Computed values

According to vdW-DF-cx, a tantalum dopant on a platinum site (site 1 of 2) in Pt₃S₈V (space group P3̄m1) (substitution level 1/9) (remark: doubtful: a missing or small moment may come from starting with too little spin, or none) has a spin polarisation near the Fermi level of 37.91 % and a total magnetization of the cell of 3.193 Bohr magnetons.
According to DFT-r2SCAN, a (101̄0) thin film of Fe₃Sn (slab thickness of about 9 Å) has a work function φ of 4.6 eV.
At the HISS level, the (10-10) surface of Co2AuCuSn4 (space group P-3m1) (3.5 Å film) shows a work function φ of 4.7 eV.
According to DFT-PBEsol, a (001) thin film of In₂Zr (ca. 14 Å thick, outermost indium exchanged for tin) has an average nearest-neighbour interatomic distance of 3.019 Å, an out-of-plane distance between the outermost atoms of 11.90 Å and a shortest interatomic distance between a substituted site and the remainder of the film of 3.128 Å.
At the DFT-HSE06 level, the (100) face of HgNa₂Se₄Sn (space group I4̄) (13.5 Å thin film) shows an average nearest-neighbour interatomic distance of 2.619 Å, a distance between the top and bottom atomic planes of the slab of 13.06 Å and a shortest interatomic distance of 2.477 Å.
At the HSE06+D3(BJ) level, a sheet of USeO5 (space group P21/m) (2 layers) shows an ionization energy of 8.1 eV.
At the RS-DDH level, a tin dopant on a germanium site in orthorhombic Cu₂GeS₄Zn (substitution level 1/4) shows a calculated largest spacing between adjacent energy levels near the Fermi level of 1.508 eV and a calculated electronic gap between occupied and empty levels of 1.508 eV. Experiment gives undoped Cu2GeS4Zn (orthorhombic, Pmn21) a band gap of 2.04 eV.
At the r2SCAN+rVV10 level, GeS (space group P3m1) shows a unit cell dimension a of 3.465 Å, a lattice parameter c of 4.531 Å, a density of 3.689 g/cm3, an average nearest-neighbour interatomic distance of 2.413 Å and a mean S–neighbor distance (3 nearest neighbors) of 2.413 Å. In experiments on GeS (amorphous), the density is 3.31 g/cm³.
According to MACE-MPA-0 (machine-learned potential), NP₄Sc₄Ta (space group Immm) has a Hill-averaged shear modulus G_H of 83.08 GPa, an E_VRH of 204.8 GPa, a maximum zone-centre phonon frequency ω_max of the modelled cell of 374.2 cm-1, a polycrystalline Poisson's ratio ν (Hill average) of 0.232, a polycrystalline longitudinal sound velocity of 6.886 km s⁻¹ and a v_t (polycrystal) of 4.066 km s⁻¹.
At the DFT-HSE06 level, Cl₅Cs₂Ni (space group I4mm) shows a mean atomic volume of 35 A^3/atom.
At the DFT-r2SCAN level, a hafnium dopant on an iridium site (13-fold site) in Ir₃Si (space group I4/mcm) (substitution level 1/24) shows a unit cell dimension a of 5.278 Å, a lattice parameter c of 8.001 Å, an average bond length at the dopant site (13 nearest neighbors) of 2.781 Å and a lattice volume change on a per-atom basis of 1.575 %.
At the DFT (LDA) level, GaNi₈Y₃ (space group Cm) shows a density of states within about 0.4 eV of the Fermi energy of 0.783 states/eV per atom.